Computed values

crystal  space group  case  method  remark  result
Sr2MgIr3Sb4  P-4m2  neutral Sb-on-Ir antisite (4-fold site), 30-atom cell  HSE06  -  near-Fermi-level density of states (DOS, window half-width ≈ 0.4 eV) 0.312 states/eV per atom
Al2 Ga1 Hf2 W1  C2/m  -  HISS  -  near-Fermi-level density of states (DOS, window half-width ≈ 0.4 eV) 0.403 states/eV per atom; arithmetic mean of the Voigt and Reuss shear moduli 110.8 GPa; E_VRH 270.9 GPa; ΔH_mix relative to Hf2WAl3 (R-3m) and Hf2WGa3 (R-3m) -9.637 meV/atom; Poisson's ratio (Voigt–Reuss–Hill average) 0.223; isotropic aggregate VP 5.388 km s⁻¹
Al4 La1 Pd2 Si1  P4/nmm  neutral vacancy on the Si sublattice, simulation box of 32 atoms  r2SCAN  -  near-Fermi-level density of states (DOS, window half-width ≈ 0.4 eV) 0.360 states/eV per atom
Ca4FeNi2C5  C2/m  -  HSE06  not the ground state; doubtful: the cell isn't fully relaxed  near-Fermi-level density of states (DOS, window half-width ≈ 0.4 eV) 0.152 states/eV per atom; degree of spin polarisation around EF -7.20 %; max. atomic spin moment ms 2.761 μB
Ca2 O7 Ru2  I4_1/amd  -  HSE06  -  near-Fermi-level density of states (DOS, window half-width ≈ 0.4 eV) 0.427 states/eV per atom
Ga2 Mn1 Pd9  P4/mmm  neutral vacancy on the Pd sublattice (site 3 of 4), simulation box of 48 atoms  r2SCAN  not the ground state  near-Fermi-level density of states (DOS, window half-width ≈ 0.4 eV) 0.716 states/eV per atom; degree of spin polarisation around EF -1.91 %; max. atomic spin moment ms 4.221 μB
As1 Ba1 Mn2 P1  I4mm  substitutional Ge on the As site, site fraction 1/5  r2SCAN  doubtful: the cells may be in different spin or electronic states, so their differences needn't come from the stated change  near-Fermi-level density of states (DOS, window half-width ≈ 0.4 eV) 0.748 states/eV per atom
cubic CaAuBi  -  -  r2SCAN  -  near-Fermi-level density of states (DOS, window half-width ≈ 0.4 eV) 0.116 states/eV per atom
Al4 Cu1 Ni3  Pmmm  substitutional Ga on the Al site (next to 8 Ni), site fraction 1/16  HSE06  -  near-Fermi-level density of states (DOS, window half-width ≈ 0.4 eV) 0.246 states/eV per atom
Lu2Ni2In  P4/mbm  Mg substituting for In, 1 in 6  SG4  -  near-Fermi-level density of states (DOS, window half-width ≈ 0.4 eV) 0.697 states/eV per atom
L12 NbRh3  -  substitutional Pd on the Nb site, doped with 12.5% palladium  PBEsol  -  near-Fermi-level density of states (DOS, window half-width ≈ 0.4 eV) 0.824 states/eV per atom
Co1 Fe6 Ge1  P4/mmm  neutral Fe-on-Ge antisite defect, simulation box of 32 atoms  PBEsol  -  near-Fermi-level density of states (DOS, window half-width ≈ 0.4 eV) 0.811 states/eV per atom; degree of spin polarisation around EF -9.22 %; net spin magnetisation per cell 63.29 μB; max. atomic spin moment ms 2.401 μB
Sr6PdZn  P-31c  -  r2SCAN  -  near-Fermi-level density of states (DOS, window half-width ≈ 0.4 eV) 0.883 states/eV per atom
C1 Fe3 Sn1  Pm-3m  substitutional As on the Sn site, site fraction 1/8  PBEsol  -  near-Fermi-level density of states (DOS, window half-width ≈ 0.4 eV) 1.047 states/eV per atom
Co3 Ru7  P-6m2  substitutional Ga on the Co site (site 2 of 2), doped with 16.7% gallium  vdW-DF2  -  near-Fermi-level density of states (DOS, window half-width ≈ 0.4 eV) 1.051 states/eV per atom; degree of spin polarisation around EF -4.90 %; net spin magnetisation per cell 5.282 μB; max. atomic spin moment ms 1.110 μB
epsilon-Ni3N  -  -  LDA  -  near-Fermi-level density of states (DOS, window half-width ≈ 0.4 eV) 0.666 states/eV per atom
Al4 Au2 Si1 Y1  P4/nmm  substitutional In on the Au site (5-fold site), site fraction 1/8  r2SCAN+D3(BJ)-ATM+SOC  -  near-Fermi-level density of states (DOS, window half-width ≈ 0.4 eV) 0.194 states/eV per atom
Co2 Si2 Zr1  I4/mmm  substitutional Be on the Co site, site fraction 1/10  r2SCAN  -  near-Fermi-level density of states (DOS, window half-width ≈ 0.4 eV) 0.500 states/eV per atom
Ba2 Hf1 O6 Y1  Fm-3m  -  PBEsol  -  near-Fermi-level density of states (DOS, window half-width ≈ 0.4 eV) 0.802 states/eV per atom
A15 Ti3Ir  -  substitutional Bi on the Ti site, site fraction 1/24  PBEsol  -  near-Fermi-level density of states (DOS, window half-width ≈ 0.4 eV) 1.238 states/eV per atom
C5 Mo2 Si3  Cm  neutral vacancy on the Si sublattice (site 1 of 2), simulation box of 30 atoms  HISS  -  near-Fermi-level density of states (DOS, window half-width ≈ 0.4 eV) 0.194 states/eV per atom
C2 N2 Nb3 Ta5  P3m1  neutral vacancy on the Ta sublattice (site 3 of 5), simulation box of 48 atoms  LDA  -  near-Fermi-level density of states (DOS, window half-width ≈ 0.4 eV) 0.419 states/eV per atom
CaAgCu4  F-43m  neutral Cu-on-Ag antisite, 24-atom cell  r2SCAN  -  near-Fermi-level density of states (DOS, window half-width ≈ 0.4 eV) 0.396 states/eV per atom
La2Rh3Ni  R-3m  Ag substituting for Rh, 1 in 12  HSE06  -  near-Fermi-level density of states (DOS, window half-width ≈ 0.4 eV) 0.494 states/eV per atom